Calculated properties

crystal  symmetry  case  observed  method  remark  result
HgC12F23  P-1  -  -  DD-RSH-CAM with spin-orbit coupling  -  calculated band gap 8.3 eV
TlLa16In14IrO48  P-1, triclinic  -  -  r²SCANh  -  calculated band gap 2.5 eV
HfNbAl2  I4/mmm, tetragonal  (112) slab  -  DFT (r2SCAN)  -  work function 4.4 eV
BiRuS  Pc  -  -  DFT (r2SCAN)  -  density 9.60 g/cm³; energy above competing phases 76 meV/atom; cohesive energy 4.13 eV/atom
Sr3Nb2O7  Cmcm, orthorhombic  -  -  DFT (r2SCAN)  -  calculated band gap 0.0 eV
TiAl2Ge  P42/mmc  (001) surface  -  DFT (r2SCAN)  -  surface energy 1.4 J/m²
SiB2S  I-42d, tetragonal  (001) slab  -  DFT (r2SCAN)  may be polar  surface energy 1.5 J/m²
MgIn4ON4  Pmn2_1, orthorhombic  start: HSE06  -  GW (G0W0@HSE06)  -  calculated band gap 1.1 eV
Ti2O3(HF)(OH)F·2H2O  P-1, triclinic  (001) slab  -  band alignment in G0W0 (on r²SCAN's bands)  -  ionisation energy by G0W0 9.37 eV; electron affinity by G0W0 at the most stable face 4.63 eV
LaCuAl3  P2_1/m, monoclinic  -  -  DFT (r2SCAN)  -  volume 20 Å³ per atom
Hf2SnN MAX phase  P6_3/mmc, hexagonal  (20-21) slab  -  DFT (r2SCAN)  -  surface energy 1.4 J/m²
VMo7PdAu3  C2/m, monoclinic  -  -  DFT (r2SCAN)  -  bulk modulus 221 GPa
PbCd2S3  Pmn2_1, orthorhombic  -  -  r²SCAN+rVV10  -  bulk modulus 54 GPa
wurtzite BeTe  -  -  BeTe (F-43m): smallest direct gap 4.1 eV (298 K); BeTe (zinc blende, F-43m): band gap 2.8 eV (300 K, indirect, optical reflection)  QSGW with the vertex  -  band gap by QSGW with the vertex 3.41 eV; least direct gap by QSGW with the vertex 4.07 eV
GaVO4  Cmcm, orthorhombic  -  -  DFT (r2SCAN)  -  bulk modulus 112 GPa
CuMg(OH)3  P2_12_12_1, orthorhombic  -  -  r²SCAN+U+rVV10  -  volume 9 Å³ per atom
BaNbW2N6  P6_3/mcm, hexagonal  -  -  DFT (r2SCAN)  -  volume 16 Å³ per atom
Tl6Cd2Br3Cl7  Pm, monoclinic  -  -  G0W0@r²SCAN (with r²SCAN's spin-orbit coupling added)  -  calculated least direct gap by G0W0 with spin-orbit coupling 3.82 eV; calculated excess of the least direct gap over the band gap by G0W0 with spin-orbit coupling 0.08 eV
Sr2Sc7Hf2In3C3O2  Pmm2, orthorhombic  -  -  DFT (r2SCAN)  -  shear modulus 51 GPa; Young's modulus 125 GPa
ScInAl2O6  Pna2_1, orthorhombic  (010) slab  -  DFT (r2SCAN)  -  surface energy 1.5 J/m²
Y4HfN5  I4  (130) surface  -  DFT (r2SCAN)  -  work function 1.7 eV
CaCe4N6  C2/m, monoclinic  -  -  DFT (r2SCAN)  -  magnetic moment 0.0 μB per atom
Ta14W2Sb  I4/mmm, tetragonal  -  -  r²SCAN+rVV10  -  formation energy 0.0 eV per atom
Ba6Hf3S13  P2, monoclinic  -  -  r²SCAN+rVV10  -  volume 27 Å³ per atom